## SiMe3Cl adsorbed on bare α-quartz SiO2(0001), closed by siloxane bridges, intact molecule, surface coverage 0.70 nm^-2
RPBE-D3//r2SCAN+rVV10 results
remark: not checked against measurements
adsorption energy (negative if bound): -0.38 eV